crystal & space group & system & theory & remark & result \\
\hline
α-cristobalite SiO$_2$(101) at a hydroxyl coverage of 4.9 nm⁻² (one OH per silanol Si) & - & reaction O-SiH2I* + H2O2 → O-SiHI(OH)* + H2O (oxidant's insertion; following O-H* + SiH2I2 → O-SiH2I* + HI; the grafted Si is bonded to one O of the surface), 1.63 nm² cell & rev-vdW-DF2//r2SCAN+rVV10 & not checked against measurements & binding energy of the reactant to the surface (negative if bound) -0.68 eV \\
Ru & P6$_3$/mmc & adsorbed atomic Si on the (0001) surface, unreconstructed, with the B step (close-packed, with a triangular microfacet), on the vicinal (01-19) surface with terraces 10.5 Å wide on average, between A and B steps in turn, one Si per 8.1 Å of step, with Si in the terrace's middle, in an hcp hollow, bonded to 3 Ru of the terrace & DFT (PBEsol) & converged only to about 0.04 eV & WF shift vs. the pristine surface -0.03 eV \\
single He atom inserted into amorphous MoN & - & in one cell, at the highest saddle of the easiest endless path, with nearby atoms Mo 1.77, N 1.93, Mo 2.24 Å away, without zero-point energy & PBEsol on rescaled r2SCAN geometries & not checked against measurements; for H in metallic glasses such barriers are mostly above the measured ones; a learned potential made the glass & solution energy plus diffusion barrier per atom, from He gas 3.81 eV; activation energy for diffusion 2.76 eV \\
Ge(110), with one H on each top Ge atom & - & etch step (*Ge)(*GeH)2Ge(OH) + H2O(g) + NH3(g) → (*Ge)(*GeH)Ge(OH)2 + *GeH2 + NH3(g) (H2O breaking the Ge-Ge chain bond, with NH3 as the proton's relay), 1.36 nm² cell & r2SCAN+rVV10 & - & Ge-O distance at the transition state (a bond that the reaction forms) 1.82 Å; N-H distance at the transition state (a bond that the reaction forms) 1.02 Å; Ge-H distance at the transition state (a bond that the reaction forms) 1.79 Å; scissile O–H bond length in the transition structure 2.12 Å; scissile N–H bond length in the transition structure 1.37 Å; TS bond distance of the Ge–Ge bond cleaved in the reaction 3.49 Å \\
HfO$_2$:Sc,V (6.25 and 6.25 cat%, respectively) in the monoclinic P21/c phase & - & stress-free, one quasi-random Hf28Sc2V2O64 cell & r2SCAN+rVV10 & not checked against measurements & energy difference from the polar Pca2_1 phase, E − E(Pca2_1) -42.6 meV per formula unit \\
AlAs & F$\bar{4}$3m & O on As's site at the As core of the 30° Shockley partial, Burgers vector 1/6⟨112⟩, line along ⟨110⟩, glide plane (111), core structure: glide set, with its core atoms paired along the line, one defect per 16.1 Å of line & DFT (r2SCAN) & - & O nearest-neighbour distance at the dislocation core (q = -1) 1.87 Å; Löwdin charge on O at the dislocation core in charge state -1 -0.81 e; distance from the dislocation core center to the most stable site, q = -1 1.1 Å; Voronoi excess volume, before segregation, of its most favourable core site at charge -1 4.8 % \\
interstitial H near the interfaces of the Hf$_{0.5}$Zr$_{0.5}$O$_2$/SiO$_2$/Si(001) structure & - & 0.7 Å into the amorphous SiO2 from interface 2, the first interface of SiO2 with Hf0.5Zr0.5O2, bonded to 1 O at charge +1, bonded to 1 Hf + 1 Zr at charge -1 & HISS & one site in one model; its depth differs with its charge; the same calculation in HSE06 missed its lab check & +1/-1 trap level above the silicon valence band edge 0.68 eV \\
In-Zn-O in the amorphous phase (In:Zn at. ratio 1:5) & - & O atom (bonded to 2 In and 2 Zn; 2.95 Å from the defect) at an O vacancy (charge +2; the missing O was bonded to 2 In and 2 Zn; nearest metals Zn at 2.0 Å, In at 2.4 Å, Zn at 2.6 Å, In at 2.9 Å and Zn at 3.3 Å) & DFT (r2SCAN) & such values missed their lab check; a learned potential made the glass & ¹⁷O quadrupolar coupling constant C_Q 1.97 MHz; electric-field-gradient (EFG) asymmetry η 0.89 \\
HfO2 & Pca21 & C on O's site, on the O site with 4 Hf neighbours at a mean 2.18 Å, net spin 0 μB at charge +4 and 1 μB at charge +3, in a metastable form at charge +4 & DD-r2SCAN & it has rearranged away from the named sites; such values missed their lab check & vertical PL energy, conduction band electron captured by the defect at q = +4 2.54 eV; vertical defect-to-conduction-band transition energy, initial charge +3 5.71 eV; classical (Franck-Condon) emission energy for radiative hole capture at charge +3 1.17 eV; vertical absorption energy for exciting a valence band electron to the defect at charge +4 4.33 eV \\
non-crystalline In–Ga–Zn oxide with [In]:[Ga]:[Zn] = 2:1:2 & - & In atom (with a share of the trapped electrons; neighbours O at 2.14, 2.20 and 2.27 Å; nearest metal In at 2.84 Å; 3.62 Å from the defect) at interstitial H (charge -1; as a hydroxyl; nearest metals Zn at 2.5 Å, In at 2.7 Å, In at 2.8 Å, In at 3.0 Å and Zn at 3.1 Å) & r2SCAN ΔSCF & not checked against measurements; a learned potential made the glass; metals trap two of the electrons, and in HSE06 such forms are almost never as stable as charge +1; includes a lasting rearrangement of the glass; without the cell's charged background, about 0.2 eV higher per unit of positive charge & XPS chemical shift ΔE$_b$ of the In 3d level relative to its mean in the defect-free film -0.09 eV \\
TiSi$_2$ & Cmcm & vacancy-mediated lithium diffusion, on Si's site, paired with a vacancy of Si, axes a < c < b & DFT (r2SCAN) & - & q$_{Bader}$(Li) at the transition state 0.83 e; local magnetic moment on Li in the transition state 0 Bohr magnetons; relaxation volume ΔV$_{rel}$ at the transition state -3.8 Å3; minimum Li-Si distance at the transition state 2.46 Å; minimum Li-Ti distance at the transition state 2.70 Å \\
[SiO(C$_6$H$_5$O)(OH)$_2$]- in aqueous media & - & tetrahedral, singlet, ligand bound by 1 phenolic O; ligand, in any protonation state: phenolate & ωB97M-V/SMD//B3LYP-D4 with no outer waters & - & IAO partial charge of Si 1.86 e; intrinsic atomic orbital charge on the phenolate ligand -0.58 e; mean IAO charge of the hydroxo ligands -0.53 e; oxo oxygen partial charge from intrinsic atomic orbital analysis -1.23 e; net atomic charge of the most positive H from IAO population analysis 0.412 e \\
adsorbed Fe2 cluster on the basal plane of monolayer 1T-SnS$_2$ & - & lowest form found, including any reaction with the surface & rev-vdW-DF2 & the same calculation in r2SCAN+rVV10 missed its lab check; an atom lies within the surface; it reacts with the surface, and a lower structure may well be missing; its magnetic state differs between methods & E$_b$/n relative to isolated adatoms (positive = attractive) 0.08 eV; energy per metal atom referenced to the bulk phase of the metal 0.80 eV; binding energy per atom relative to free atoms (positive = bound) 4.24 eV \\
the reaction Si2H6* → SiH3SiH2* + H* on Rh(111) precovered with 2.5 Me-amd per nm² & - & 1.57 nm² cell, Me-amd: N,N'-dimethylacetamidinate & r2SCAN+rVV10//rev-vdW-DF2 & not checked against measurements; it may split as it lands; an adsorbate has partly split; the slab's lower magnetic state isn't used & ΔE of reaction with adsorbates at infinite separation -5.14 eV \\
an O vacancy near the interface of orthorhombic HfO2(100) on amorphous SiO2 & - & 3.0 Å into the orthorhombic HfO2 from interface 1, total charge 0, reaction: among the atoms of the O vacancy + H2, a step that breaks Hf-H and forms Hf-H and Hf-H & DFT (r2SCAN) & one path at one site in one model; a more direct path may be much lower; the start was held apart, and is no minimum; a doubtful saddle; no saddle lies above both ends; only H's modes are counted; not checked against measurements & zero-point energy contribution to the forward reaction barrier for hydrogen (¹H) 0.000 eV; zero-point vibrational energy (ZPVE) correction to the forward barrier height, deuterium case 0.000 eV; ZPE correction to the reverse activation energy (H) 0.000 eV; zero-point shift of the backward barrier, ²H 0.000 eV; reaction ZPE change, products minus reactants, with ¹H 0.000 eV; ΔE$_{ZPE}$ (reaction, D) 0.000 eV \\
monoclinic Ga$_2$O$_3$ & - & Ca$_{Ga}$–Va$_{Ga}$ complex, charge -1, spin 1/2, on the Ga site with 4 O at a mean 1.84 Å and the Ga site with 6 O at a mean 2.00 Å, about C1 symmetry, nucleus: Ca with 7 O at 2.16 to 2.83 Å, part of the defect, 2.37 Å from the atom with the most spin & PBEsol on HSE06 geometries & - & C$_Q$(⁴³Ca) -4.61 MHz; Voronoi atomic spin population ρ 0.002 electrons \\